First-principles data

With binary-encounter-Bethe (BEB) theory on G0W0 levels//ωB97X-D3(BJ), we obtain for gaseous MoO2Cl(OtBu) (name: (tert-butoxo)chlorodioxomolybdenum) (remark: not checked against measurements) an electron-impact ionization rate coefficient (Maxwellian electrons, kT = 2 eV) of 2.7e-16 m³/s, an electron-impact ionization rate coefficient (Maxwellian electrons, kT = 3 eV) of 2.9e-15 m³/s, an electron-impact ionization rate coefficient (Maxwellian electrons, kT = 5 eV) of 2.4e-14 m³/s and an electron-impact ionization rate coefficient (Maxwellian electrons, kT = 10 eV) of 1.4e-13 m³/s. With DD-RSH-CAM, we obtain for Ru_Al in ordered In₀.₅Al₀.₅P (P4̄m2, #115) (remark: less sure for a partly filled d or f shell) a transition level above valence band (+1/0) of 0.78 eV, a transition level below conduction band (+1/0) of 1.59 eV, a transition level above valence band (0/-1) of 1.32 eV and a transition level below conduction band (0/-1) of 1.05 eV. With binary-encounter-Bethe (BEB) theory on G0W0 levels//ωB97X-D3(BJ), we obtain for gaseous SiH(NHMe) (name: hydrido(methylamido)silicon) (remark: not checked against measurements) a total electron-impact ionization cross section at 10 eV of 0.333 Å², a total electron-impact ionization cross section at 12 eV of 1.08 Å², a total electron-impact ionization cross section at 15 eV of 2.31 Å², a total electron-impact ionization cross section at 20 eV of 4.54 Å², a total electron-impact ionization cross section at 30 eV of 7.50 Å² and a total electron-impact ionization cross section at 50 eV of 9.56 Å². Calculations on As on Ga's site in β-Ga2O3 (C2/m) (on the Ga site with 6 O neighbours at a mean 2.00 Å, net spin 1 μB at charge +1 and 0 μB at charge 0, in a metastable form at charge +1) with HSE06 + one-dimensional multiphonon theory (remark: one charge is never the lowest (negative U); the host also self-traps holes; depends on where the coupling is taken; such values missed their lab check badly, and real capture can be far faster) yield a direct multiphonon capture cross-section at 300 K (hole capture at charge 0) of 6.5e-22 cm², a direct multiphonon capture cross-section at 150 K (hole capture at charge 0) of 1.5e-22 cm², a direct multiphonon capture cross-section at 450 K (hole capture at charge 0) of 3.3e-21 cm², a direct multiphonon capture coefficient at 300 K (hole capture at charge 0) of 3.9e-15 cm³/s and an activation energy of the capture cross-section near 300 K (hole capture at charge 0) of 0.09 eV. Calculations on the elementary step SiH₂I₂* → SiHI₂* + H* on the Ir-precovered (19.1 per nm²) Si-terminated IrSi(011) surface, axes b < a < c (slab area 1.57 × 10⁻¹⁴ cm² per cell) with harmonic transition-state theory on r2SCAN+rVV10//rev-vdW-DF2 (remark: the same calculation in rev-vdW-DF2 missed its lab check on clean surfaces' barriers; the surface itself rearranges; an adsorbed state may be short-lived; the saddle has no imaginary mode on a rigid slab) yield a log10 of the backward rate constant in s⁻¹ (300 °C, per site at unit coverages) of -7.2. Calculations on Sb on Zn's site in zinc-blende ZnS (F-43m) (in the growth that favours it most, with chemical potentials relative to the elements of 0 eV for Sb and -1.46 eV for Zn) with r2SCAN with HSE06 band edges (remark: not checked against measurements) yield a formation energy with Fermi level at valence band top (charge +2) of -0.25 eV, a formation energy with Fermi level at valence band top (charge +1) of 0.30 eV, a formation energy with Fermi level at valence band top (charge 0) of 2.50 eV, a formation energy with Fermi level at valence band top (charge -1) of 5.47 eV, a formation energy with Fermi level at valence band top (charge -2) of 9.01 eV and a formation energy with Fermi level in mid gap of 1.98 eV. Calculations on an O atom (bonded to 3 Zn at 1.88 to 2.00 Å and 1 Sn at 2.24 Å; bonded to the added Sn; 6.1 Å into the amorphous InGaZn4O7 from the other interface) at Sn on Zn's site with added H (charge +1; 6.2 Å into the amorphous InGaZn4O7 from the interface) in a stack of a-Al₂O₃/a-InGaZn₄O₇ stack with PBEsol ΔSCF on HSE06 geometries (remark: atoms' shifts narrowly missed their lab check; one small model of the interface; includes a wider rearrangement of the stack) yield a core-level O 1s binding-energy shift (relative to the mean line inside the amorphous InGaZn4O7 without the defect) of 0.64 eV, an initial-state part of the O 1s shift (relative to the mean line inside the amorphous InGaZn4O7 without the defect) of 0.73 eV and a final-state (screening) part of the O 1s shift (relative to the mean line inside the amorphous InGaZn4O7 without the defect) of -0.09 eV. With rev-vdW-DF2, we obtain for an ordered monolayer of the carboxylic acid C11H5F17O2 (R-COOH → RCOO* + ½ H2, R = 1H,1H,2H,2H-perfluorodecyl) on clean Re(0001) single-crystal surface (1-molecule cell, 3.81 molecules/nm²) (remark: this kind of calculation missed its lab check; such changes were mostly too negative) a change in work function on coating of 0.28 eV. With HSE06 on r2SCAN geometries, we obtain for an O atom (bonded to 4 Zn at 1.95 to 2.01 Å) in amorphous phase of In-Ga-Zn-O with 1:1:4 cation stoichiometry (undefected host, quenched structure no. 5) (remark: such values missed their lab check; a learned potential made the glass) a quadrupole coupling C_Q of ¹⁷O of -1.71 MHz. Calculations on an In atom (bonded to 6 O at 2.10 to 2.35 Å) in non-crystalline In-Ga oxide of metal composition In:Ga = 2:1 (undefected host, quenched structure no. 7) with DFT-r2SCAN (remark: such values missed their lab check, which had only other elements; a learned potential made the glass) yield a quadrupole coupling C_Q of ¹¹⁵In of -226 MHz and a field-gradient asymmetry η of 0.68. Calculations on Ag_Zr in ordered PbZr₀.₅Ti₀.₅O₃ (R3m, #160) with G0W0 from r2SCAN + r2SCAN relaxation energies (remark: less sure for a partly filled d or f shell; the host's gap is unsure; not converged with the cell's size; not checked against measurements) yield a transition level above valence band (0/-1) of 0.60 eV, a transition level above valence band (-1/-2) of 1.01 eV and a transition level above valence band (-2/-3) of 1.13 eV. With RPBE//r2SCAN+rVV10, we obtain for the etch step (*O)SiCl3 + Cl2(g) → *OCl + SiCl4(g) (Cl2 breaking the last Si-O back bond; once the site has reacted with 2 HCl) on (101) face of low cristobalite (SiO₂) bearing 4.9 Cl atoms per nm² (simulation box with 1.63 nm² in-plane area) (remark: r2SCAN+rVV10 missed its lab check on barriers; a lower path may exist) an activation barrier (from the adsorbed state) of 2.63 eV, a transition-state energy (relative to the separated reactants) of 2.75 eV, a reverse barrier (from the adsorbed products) of 2.04 eV and an overall barrier (largest rise from any state to a later one, desorption included) of 2.75 eV. With r2SCAN ΔSCF on r2SCAN+rVV10 geometries, we obtain for a surface Hf atom (bonded to 5 O and F, and to Cl of the adsorbate; 3.4 Å below the adsorbate-free surface's top heavy atom) beside reacted Si2Cl6 (split into Cl5FSi2 (with F from the slab, on Hf) and Cl (on Hf)) on amorphous HfO₂ with a surface fluorine density of 6.7 nm⁻² (0.84 nm⁻² coverage) (remark: its lab check passed, but had no case like this; one small patch, and a learned potential made the glass; the surface is metastable, as it has a lower form; its calibration, in a metal, may not carry over; other products may be lower; less sure for a transition metal in a compound) a core-level Hf 4f7/2 binding energy (from the vacuum level of the adsorbate-free surface, calibrated to one measured line) of 22.58 eV. Calculations on H⁺ release from aqueous [Ca(C₅H₇O₂)(H₂O)₅]⁺ with elimination of H₂O to form dissolved [Ca(C₅H₇O₂)(OH)(H₂O)₃] (ligand, in any protonation state: acetylacetonate) with PBE0-D3(BJ)/SMD//B3LYP-D4 with no outer waters and a literature proton hydration energy (remark: the same calculation in ωB97M-V/SMD missed its lab check; the method's mean absolute error on like measurements is 4.1 log units) yield a pKa at 25 °C of 16.6. Calculations on an O atom (bonded to 4 Zn at 1.88 to 2.02 Å) (the higher in coupling of 2 such) in non-crystalline In-Zn oxide of metal composition In:Zn = 1:5 (undefected host, quenched structure no. 6) with HSE06 on r2SCAN geometries (remark: such values missed their lab check; a learned potential made the glass) yield a quadrupole coupling C_Q of ¹⁷O of 1.43 MHz. With rev-vdW-DF2, we obtain for CH3 adsorbed on Mo(110) precovered with 1.8 CH2CHCHCH2 per nm² (1.12 nm² cell) (remark: this method missed its lab check on clean surfaces; the layer has a lower arrangement that the search missed) an adsorption energy (negative if bound) of -2.62 eV and a change in adsorption energy from the clean surface (positive if weaker) of 0.06 eV. Calculations on the ligand transfer F* + HCOOH → HCOO* + HF, which hands HCOO to a top Al atom (originally bonded to 4 F and 2 O) on non-crystalline AlOF (periodic surface cell, 1.39 nm² in area) with HSE06-D3(BJ)//r2SCAN+rVV10 (remark: r2SCAN+rVV10 missed its lab check on barriers; a higher saddle may lie on the way; one site of one small amorphous model; the barrier may be largely the molecule's release from another site; the starting site has a lower form) yield a transition-state energy (relative to the separated reactants) of 0.45 eV and a reverse barrier (from an intermediate) of 0.61 eV. With RPBE at r2SCAN's lattice, we obtain for a N_O-V_Sc pair in cubic scandium oxide (Ia3̄, #206) (defect charge -3, C1 point symmetry) (remark: the defect has a further local mode, which wasn't calculated) a mean distance from N to 3 Sc neighbours (for the defect's N) of 2.085 Å. With ωB97X-D3(BJ), we obtain for gaseous Re(CH3CH(CH3)O)F5 a dipole moment of 6.11 D. With HSE06-D3(BJ)//r2SCAN+rVV10 with a ωB97M-V cluster correction, we obtain for the etch step (*Si)2(*SiBr)SiBr + H(g) → (*Si)(*SiBr)SiHBr + *Si• (H• breaking the Si-Si back bond) on Br-terminated Si(100)-(2×1), one Br per dimer atom (periodic surface cell, 1.18 nm² in area) (remark: r2SCAN+rVV10 missed its lab check on barriers; semilocal DFT tends to lower or remove radicals' barriers; the saddle may be that of another motion) an activation barrier (from the adsorbed state) of 0.08 eV, a transition-state energy (relative to the separated reactants) of 0.08 eV, a reverse barrier of 0.86 eV and an overall barrier (largest rise from any state to a later one) of 0.08 eV. With DFT-r2SCAN, we obtain for an As dangling bond backed by one each of As, Ga and In, with an OH group added, near the interface of Al₂O₃ on As-terminated In₀.₅Ga₀.₅As(001) (within In₀.₅Ga₀.₅As at 1.3 Å from interface 2, formed by Al₂O₃ and the lower In₀.₅Ga₀.₅As(001) surface terminated by arsenic) (remark: one site in one model; one charge is only metastable; a lower structure may be missing; the passivant also bonds to other atoms; the passivant doesn't stay bonded at the defect; the defect moves or rebonds away from this site; its depth differs with its charge; the same calculation in HSE06 missed its lab check) a transition level above valence band of In0.5Ga0.5As (0/-2) of -0.14 eV. Calculations on the aqueous conversion of [LaF2(OH)(H2O)5] (distorted square antiprismatic, singlet) to [LaF2(OH)(H2O)3] (octahedral, singlet) (stoichiometry completed with H₂O(l)) with ωB97M-V/SMD//B3LYP-D4 with no outer waters (remark: not checked against measurements) yield a standard Gibbs energy change at 25 °C of -22.1 kJ/mol. Calculations on the ligand transfer F* + HBr → Br* + HF, which hands Br to a top Mg atom (originally bonded to 5 F) on (110) facet of MgF₂ (periodic surface cell, 1.58 nm² in area) with rev-vdW-DF2//r2SCAN+rVV10 (remark: not checked against measurements; the ligand ends on another atom) yield a reaction energy (from the separated reactants to the separated products) of 0.48 eV. With optB88-vdW//rev-vdW-DF2, we obtain for the reaction 7/2 [Al(N(CH3)2)3]2(g) + ZrF4(g) → ZrAl3(s) + 4 AlF(g) + 21 CH3NCH2(g) + 21/2 H2(g) (remark: this method missed its lab check, putting depositions too far uphill) an electronic reaction energy of 42.85 eV, a reaction free energy with each gas at 1 bar (200 °C) of 15.59 eV, a reaction free energy with each gas at 1 bar (300 °C) of 10.77 eV and a reaction free energy with each gas at 1 bar (400 °C) of 5.94 eV.